* Ir5Al4Ge (P4/mmm), +2% uniaxial strain along [110]: GGA-PBEsol (remark: doubtful: the k-mesh, or the interpolation on it, may be too coarse) lattice constant c 15.56 Å, average lateral strain -0.703 %
* Zr₂HfGeO₈ (P4̄2m): r²SCAN lowest Γ-point phonon frequency excluding acoustic modes (imaginary reported as negative) 120.4 cm⁻¹, average electronic part of the relative permittivity 4.754, n_avg (long-wavelength limit, mean over directions) 2.180, optical anisotropy Δn (n_e − n_o) -0.009
* Ag₂PbSiS₃Se (P1): rev-vdW-DF2 electron band mass 0.50 m_e
* Al₂RhTi (P4mm): AM05 calculated energy band gap 0.00 eV
* Cu₂Pt₃Ni₃Co₄ (I4/mmm): PBEsol+DMFT largest long-lived d-shell local moment in the paramagnetic state 1.324 Bohr magnetons, max. instantaneous d moment 1.797 Bohr magnetons, quasiparticle mass enhancement factor m*/m_b 2.866
* SnZn₄GeO₈ (C2/m): DD-r2SCANH+SOC calculated energy band gap 3.22 eV
* FeLaBa₂O₆ (Fm3̄m), lattice fixed to that of Ba₂ScFeO₆: HSE average distance from each atom to its closest neighbor 2.032 Å, average nearest-neighbor distance at the 6-coordinate La site 2.206 Å
* SnMg₂GeAsP₃ (P1): HSE (remark: doubtful: it includes the strain energy of another functional's geometry) enthalpy of mixing ΔH_mix from the I4̄ end members Mg₂SnGeP₄ and Mg₂SnGeAs₄ 2.378 meV per atom
* Hf₃Se₄Te₂ (C2/m), -4.5% equibiaxial strain in (100): HSE06+D3(BJ) density of electronic states g(E) within roughly 0.2 eV on either side of the Fermi level 0.115 states/eV per atom, strain energy 31.98 meV per atom, half-trace of the in-plane stress tensor (compression negative) -3.850 GPa
* Cu₂Pt (P6̄2m): r2SCAN+rVV10 volume per atom 13.1 Å³ per atom
* TlKH₂I₄ (I422): PET-MAD-S 1.6 (machine-learned potential) volume per atom 33.8 Å³ per atom
* AgHf (Pmma): PET-OMAD-S (machine-learned potential) lowest Γ-point phonon frequency excluding acoustic modes (imaginary reported as negative) 52.00 cm⁻¹